First-principles data

DFT-PBEsol run on Y3Sb2Te (I4/mmm, no. 139) finished: phonon-limited resistivity along the most conductive direction at 300 K, including spin-orbit coupling = 20.99 μΩ-cm, resistivity anisotropy ρ_max/ρ_min with SOC = 1.00, Ziman electron-phonon resistivity at 77 K with SOC = 3.70 μΩ-cm, phonon-limited temperature coefficient of resistivity α (300 K, SOC included) = 0.353 % per K, Drude momentum relaxation time at T = 300 K including spin–orbit interaction = 15.3 fs, PBEsol plasma energy including spin-orbit coupling = 3.89 eV
DFT-PBEsol run on PaCu2In (Fm-3m, no. 225) finished: phonon-limited resistivity along the most conductive direction at 300 K, including spin-orbit coupling = 19.45 μΩ-cm, resistivity anisotropy ρ_max/ρ_min with SOC = 1.00, Ziman electron-phonon resistivity at 77 K with SOC = 3.98 μΩ-cm, phonon-limited temperature coefficient of resistivity α (300 K, SOC included) = 0.345 % per K, Drude momentum relaxation time at T = 300 K including spin–orbit interaction = 18.6 fs, PBEsol plasma energy including spin-orbit coupling = 3.68 eV
DFT-PBEsol run on TaV2C (Cmcm) finished: phonon-limited resistivity along the most conductive direction at 300 K, including spin-orbit coupling = 14.44 μΩ-cm, resistivity anisotropy ρ_max/ρ_min with SOC = 1.10, Ziman electron-phonon resistivity at 77 K with SOC = 1.29 μΩ-cm, phonon-limited temperature coefficient of resistivity α (300 K, SOC included) = 0.426 % per K, Drude momentum relaxation time at T = 300 K including spin–orbit interaction = 21.8 fs, PBEsol plasma energy including spin-orbit coupling = 3.85 eV
DFT-PBEsol run on Ta8Ir (I4/mmm, no. 139) finished: phonon-limited resistivity along the most conductive direction at 300 K, including spin-orbit coupling = 13.58 μΩ-cm, resistivity anisotropy ρ_max/ρ_min with SOC = 2.31, Ziman electron-phonon resistivity at 77 K with SOC = 3.84 μΩ-cm, phonon-limited temperature coefficient of resistivity α (300 K, SOC included) = 0.353 % per K, Drude momentum relaxation time at T = 300 K including spin–orbit interaction = 8.3 fs, PBEsol plasma energy including spin-orbit coupling = 5.20 eV
DFT-PBEsol run on Hf6NiSb2 (P-62m, no. 189) finished: phonon-limited resistivity along the most conductive direction at 300 K, including spin-orbit coupling = 17.91 μΩ-cm, resistivity anisotropy ρ_max/ρ_min with SOC = 11.04, Ziman electron-phonon resistivity at 77 K with SOC = 8.54 μΩ-cm, phonon-limited temperature coefficient of resistivity α (300 K, SOC included) = 0.351 % per K, Drude momentum relaxation time at T = 300 K including spin–orbit interaction = 10.3 fs, PBEsol plasma energy including spin-orbit coupling = 3.23 eV
DFT-PBEsol run on Ti3Ta2B6 (Cmmm) finished: phonon-limited resistivity along the most conductive direction at 300 K, including spin-orbit coupling = 7.66 μΩ-cm, resistivity anisotropy ρ_max/ρ_min with SOC = 2.78, Ziman electron-phonon resistivity at 77 K with SOC = 0.79 μΩ-cm, phonon-limited temperature coefficient of resistivity α (300 K, SOC included) = 0.487 % per K, Drude momentum relaxation time at T = 300 K including spin–orbit interaction = 22.6 fs, PBEsol plasma energy including spin-orbit coupling = 4.19 eV